Computed values

Calculations on K2CdSiTe4 (space group I-42m) with PBEsol yield a G_VRH of 10.29 GPa, a Hill-averaged Young's modulus of 26.29 GPa, a c11 of 31.77 GPa, a c12 of 13.16 GPa and a c13 of 9.26 GPa. With r2SCAN, we obtain for Mg2Cd4SeS3Te2 (space group P1) a G_VRH of 16.21 GPa, a Hill-averaged Young's modulus of 43.92 GPa, a highest Γ-point phonon frequency of the simulation cell of 338.5 cm^-1, an alloy formation enthalpy from the Imm2 parent compounds MgCd2S2Te and MgCd2Se2Te of 1.399 meV per atom, a Poisson's ratio from the Hill-averaged bulk and shear moduli of 0.355 and a longitudinal wave speed c_L in a polycrystal of 3.974 km s⁻¹. Calculations on YIrInGa4 (space group P4/mmm) with SevenNet-0 (machine-learned potential) yield a G_VRH of 18.20 GPa, a Hill-averaged Young's modulus of 51.06 GPa, a c11 of 118.7 GPa, a c12 of 64.59 GPa, a c13 of 73.15 GPa and a c33 of 126.0 GPa. With MACE-MPA-0 (machine-learned potential), we obtain for ordered In0.5Ga0.5AsO4 (space group C2) a G_VRH of 16.04 GPa, a Hill-averaged Young's modulus of 35.81 GPa, a highest Γ-point phonon frequency of the simulation cell of 898.8 cm^-1, a Poisson's ratio from the Hill-averaged bulk and shear moduli of 0.116, a longitudinal wave speed c_L in a polycrystal of 3.230 km s⁻¹ and a polycrystalline transverse sound velocity of 2.129 km s⁻¹. With MACE-MPA-0 (machine-learned potential), we obtain for ordered In0.2Ga0.4Al0.4P0.6Sb0.4 (space group Cm) a G_VRH of 30.21 GPa, a Hill-averaged Young's modulus of 78.50 GPa, a highest Γ-point phonon frequency of the simulation cell of 393.5 cm^-1, an alloy formation enthalpy from the Imm2 parent compounds Ga3Al2P3Sb2 and In3Al2P3Sb2 of 10.05 meV per atom, a Poisson's ratio from the Hill-averaged bulk and shear moduli of 0.299 and a Vickers hardness predicted by an empirical model of 4.562 GPa. With SevenNet-l3i5 (machine-learned potential), we obtain for In5N2PSb2 (space group Cm) a G_VRH of 16.98 GPa, a Hill-averaged Young's modulus of 46.47 GPa, a highest Γ-point phonon frequency of the simulation cell of 402.6 cm^-1, a Poisson's ratio from the Hill-averaged bulk and shear moduli of 0.368, a Vickers hardness predicted by an empirical model of 2.564 GPa and a longitudinal wave speed c_L in a polycrystal of 3.703 km s⁻¹. Calculations on Hf3ZrCN3 (space group I4mm) with PET-OMat-S (machine-learned potential) yield a G_VRH of 154.0 GPa, a Hill-averaged Young's modulus of 382.0 GPa, a c11 of 517.2 GPa, a c12 of 113.3 GPa, a c13 of 113.2 GPa and a c33 of 493.3 GPa. Calculations on NaAgNb6O16 (space group C2) with MACE-MPA-0+D3(BJ) (machine-learned potential) yield a G_VRH of 49.38 GPa, a Hill-averaged Young's modulus of 128.1 GPa, a highest Γ-point phonon frequency of the simulation cell of 855.4 cm^-1, an alloy formation enthalpy from the C2/c parent compounds AgNb3O8 and NaNb3O8 of 0.058 meV per atom, a Poisson's ratio from the Hill-averaged bulk and shear moduli of 0.297 and a longitudinal wave speed c_L in a polycrystal of 5.756 km s⁻¹.